DFT results

| formula | case | method | remark | N↑ − N↓ summed over all N atoms [electrons] | N↑ − N↓ summed over all Si atoms [electrons] |
|---|---|---|---|---|---|
| beta-Si₃N₄ | native N interstitial, charge -2, spin 1/2, about C1 symmetry | DD-PBE0 on HSE06 geometries | this charge is never the stable one | 1.00 | 0.00 |